* zircon (ZrSiO4), missing O atom, charge +1, spin 1/2, about Cs symmetry, nucleus: Zr with 7 O at 2.03 to 2.27 Å, 3.78 Å from the atom with the most spin: PBEsol on HSE06 geometries (remark: this charge is never the stable one; the isotropic part lacks core polarization) axial ⁹¹Zr hyperfine coupling b (A∥ = a + 2b) -4.57 MHz